BaRh2B2 in I4/mmm, r2SCAN structure | HSE06 + Boltzmann transport with a constant mean free path (remark: the same calculation in r2SCAN missed its lab check; the mean Hall coefficient's sign depends on the scattering that is assumed) | ordinary Hall coefficient for B ∥ a and ωcτ ≪ 1 at 295 K (RH < 0 for electrons): -6.78 ×10⁻¹⁰ m³/C | initial slope dρ_H/dB of the ordinary Hall resistivity at 295 K for B ∥ c (negative if electron-like): 22.0 ×10⁻¹⁰ m³/C | directional mean of the ordinary Hall coefficient for ωcτ ≪ 1 at 295 K (RH < 0 for electrons): 2.83 ×10⁻¹⁰ m³/C
AuCu3-type YSn₃, r2SCAN structure | r2SCAN + Boltzmann transport with a constant relaxation time (remark: this method missed its lab check on Hall coefficients for a constant mean free path; the mean Hall coefficient's sign depends on the scattering that is assumed) | 295 K ordinary Hall coeff. (low field, − for electrons, + for holes): -0.320 ×10⁻¹⁰ m³/C
LiRhIn₂ in #225, r2SCAN structure | HSE06 + Boltzmann transport with a constant mean free path (remark: the same calculation in r2SCAN missed its lab check) | 295 K ordinary Hall coeff. (low field, − for electrons, + for holes): 0.794 ×10⁻¹⁰ m³/C
LaNiSi in I41md, r2SCAN structure | r2SCAN + SOC + Boltzmann transport with a constant mean free path (remark: the same calculation in r2SCAN missed its lab check; a component's sign depends on the scattering that is assumed) | ordinary Hall coefficient for B ∥ a and ωcτ ≪ 1 at 295 K (RH < 0 for electrons): 3.46 ×10⁻¹⁰ m³/C | initial slope dρ_H/dB of the ordinary Hall resistivity at 295 K for B ∥ c (negative if electron-like): -1.08 ×10⁻¹⁰ m³/C | directional mean of the ordinary Hall coefficient for ωcτ ≪ 1 at 295 K (RH < 0 for electrons): 1.95 ×10⁻¹⁰ m³/C
epsilon-TiH2 in I4/mmm, r2SCAN structure | r2SCAN + Boltzmann transport with a constant relaxation time (remark: this method missed its lab check on Hall coefficients for a constant mean free path) | ordinary Hall coefficient for B ∥ a and ωcτ ≪ 1 at 295 K (RH < 0 for electrons): -2.85 ×10⁻¹⁰ m³/C | initial slope dρ_H/dB of the ordinary Hall resistivity at 295 K for B ∥ c (negative if electron-like): -6.64 ×10⁻¹⁰ m³/C | directional mean of the ordinary Hall coefficient for ωcτ ≪ 1 at 295 K (RH < 0 for electrons): -4.12 ×10⁻¹⁰ m³/C
YRhSi in #62, r2SCAN structure, axes b < a < c | HSE06 + Boltzmann transport with a constant mean free path (remark: the same calculation in r2SCAN missed its lab check) | ordinary Hall coefficient for B ∥ a and ωcτ ≪ 1 at 295 K (RH < 0 for electrons): 2.44 ×10⁻¹⁰ m³/C | 295 K ordinary Hall coeff. (low field, B along b, − for electrons, + for holes): 2.33 ×10⁻¹⁰ m³/C | initial slope dρ_H/dB of the ordinary Hall resistivity at 295 K for B ∥ c (negative if electron-like): -5.03 ×10⁻¹⁰ m³/C | directional mean of the ordinary Hall coefficient for ωcτ ≪ 1 at 295 K (RH < 0 for electrons): -0.086 ×10⁻¹⁰ m³/C
YAuGe in #186, r2SCAN structure | HSE06 + Boltzmann transport with a constant relaxation time (remark: the same calculation in r2SCAN missed its lab check on Hall coefficients for a constant mean free path; its Fermi surface is small, so slight doping could change this greatly; the mean Hall coefficient's sign depends on the scattering that is assumed; so anisotropic that a polycrystal's value can lie far from the mean) | ordinary Hall coefficient for B ∥ a and ωcτ ≪ 1 at 295 K (RH < 0 for electrons): 247 ×10⁻¹⁰ m³/C | initial slope dρ_H/dB of the ordinary Hall resistivity at 295 K for B ∥ c (negative if electron-like): 272 ×10⁻¹⁰ m³/C | directional mean of the ordinary Hall coefficient for ωcτ ≪ 1 at 295 K (RH < 0 for electrons): 256 ×10⁻¹⁰ m³/C
ScPt₂Sn in #225, r2SCAN structure | HSE06 + Boltzmann transport with a constant relaxation time (remark: the same calculation in r2SCAN missed its lab check on Hall coefficients for a constant mean free path; the lattice has imaginary phonons at 295 K in one or more functionals) | 295 K ordinary Hall coeff. (low field, − for electrons, + for holes): 1.68 ×10⁻¹⁰ m³/C
BaMg4Ge3 in P4/mmm, r2SCAN structure | r2SCAN + Boltzmann transport with a constant mean free path (remark: this method missed its lab check; its Fermi surface is small, so slight doping could change this greatly; the mean Hall coefficient's sign depends on the scattering that is assumed) | ordinary Hall coefficient for B ∥ a and ωcτ ≪ 1 at 295 K (RH < 0 for electrons): 134 ×10⁻¹⁰ m³/C | initial slope dρ_H/dB of the ordinary Hall resistivity at 295 K for B ∥ c (negative if electron-like): -51.0 ×10⁻¹⁰ m³/C | directional mean of the ordinary Hall coefficient for ωcτ ≪ 1 at 295 K (RH < 0 for electrons): 72.3 ×10⁻¹⁰ m³/C
Y6Pt13Ga4 in Im-3m, r2SCAN structure | PBEsol + Boltzmann transport with a constant mean free path (remark: the same calculation in r2SCAN missed its lab check; the mean Hall coefficient's sign depends on the scattering that is assumed) | 295 K ordinary Hall coeff. (low field, − for electrons, + for holes): 2.48 ×10⁻¹⁰ m³/C
Ag₃Sb in #59, r2SCAN structure, axes a < c < b | HSE06 + Boltzmann transport with a constant mean free path (remark: the same calculation in r2SCAN missed its lab check; a component's sign depends on the scattering that is assumed) | ordinary Hall coefficient for B ∥ a and ωcτ ≪ 1 at 295 K (RH < 0 for electrons): -26.4 ×10⁻¹⁰ m³/C | 295 K ordinary Hall coeff. (low field, B along b, − for electrons, + for holes): 8.11 ×10⁻¹⁰ m³/C | initial slope dρ_H/dB of the ordinary Hall resistivity at 295 K for B ∥ c (negative if electron-like): 2.40 ×10⁻¹⁰ m³/C | directional mean of the ordinary Hall coefficient for ωcτ ≪ 1 at 295 K (RH < 0 for electrons): -5.30 ×10⁻¹⁰ m³/C
Ca₂Pd₂Ge in #43, r2SCAN structure, axes c < a < b | r2SCAN + SOC + Boltzmann transport with a constant relaxation time (remark: the same calculation in r2SCAN missed its lab check on Hall coefficients for a constant mean free path; the mean Hall coefficient's sign depends on the scattering that is assumed; so anisotropic that a polycrystal's value can lie far from the mean) | ordinary Hall coefficient for B ∥ a and ωcτ ≪ 1 at 295 K (RH < 0 for electrons): -5.26 ×10⁻¹⁰ m³/C | 295 K ordinary Hall coeff. (low field, B along b, − for electrons, + for holes): 9.76 ×10⁻¹⁰ m³/C | initial slope dρ_H/dB of the ordinary Hall resistivity at 295 K for B ∥ c (negative if electron-like): 24.2 ×10⁻¹⁰ m³/C | directional mean of the ordinary Hall coefficient for ωcτ ≪ 1 at 295 K (RH < 0 for electrons): 9.55 ×10⁻¹⁰ m³/C
LiYCu₂P₂ in #164, r2SCAN structure | r2SCAN + SOC + Boltzmann transport with a constant mean free path (remark: the same calculation in r2SCAN missed its lab check) | ordinary Hall coefficient for B ∥ a and ωcτ ≪ 1 at 295 K (RH < 0 for electrons): -40.1 ×10⁻¹⁰ m³/C | initial slope dρ_H/dB of the ordinary Hall resistivity at 295 K for B ∥ c (negative if electron-like): 26.6 ×10⁻¹⁰ m³/C | directional mean of the ordinary Hall coefficient for ωcτ ≪ 1 at 295 K (RH < 0 for electrons): -17.8 ×10⁻¹⁰ m³/C
Ba₃Al₅ in #194, r2SCAN structure | HSE06 + Boltzmann transport with a constant mean free path (remark: the same calculation in r2SCAN missed its lab check; the mean Hall coefficient's sign depends on the scattering that is assumed) | ordinary Hall coefficient for B ∥ a and ωcτ ≪ 1 at 295 K (RH < 0 for electrons): 6.62 ×10⁻¹⁰ m³/C | initial slope dρ_H/dB of the ordinary Hall resistivity at 295 K for B ∥ c (negative if electron-like): 1.11 ×10⁻¹⁰ m³/C | directional mean of the ordinary Hall coefficient for ωcτ ≪ 1 at 295 K (RH < 0 for electrons): 4.78 ×10⁻¹⁰ m³/C
NaGe₆As₆ in #12, r2SCAN structure, axes b < c < a | HSE06 + Boltzmann transport with a constant relaxation time (remark: the same calculation in r2SCAN missed its lab check on Hall coefficients for a constant mean free path; a component's sign depends on the scattering that is assumed; so anisotropic that a polycrystal's value can lie far from the mean) | directional mean of the ordinary Hall coefficient for ωcτ ≪ 1 at 295 K (RH < 0 for electrons): -8.21 ×10⁻¹⁰ m³/C
La₃Pt₄ in #148, r2SCAN structure | LAK + Boltzmann transport with a constant mean free path (remark: the same calculation in r2SCAN missed its lab check; the mean Hall coefficient's sign depends on the scattering that is assumed) | ordinary Hall coefficient for B ∥ a and ωcτ ≪ 1 at 295 K (RH < 0 for electrons): -5.87 ×10⁻¹⁰ m³/C | initial slope dρ_H/dB of the ordinary Hall resistivity at 295 K for B ∥ c (negative if electron-like): 5.56 ×10⁻¹⁰ m³/C | directional mean of the ordinary Hall coefficient for ωcτ ≪ 1 at 295 K (RH < 0 for electrons): -2.06 ×10⁻¹⁰ m³/C